First-principles data

Within PBE0@PBE, a 2D slab of Pb2SSe is found to have a calculated minimum direct energy gap of 2.315 eV. BeBr2 (Ibam) (+1.5% [001] uniaxial strain) was studied in HSE06@PBE, where its calculated minimum direct energy gap equals 6.593 eV.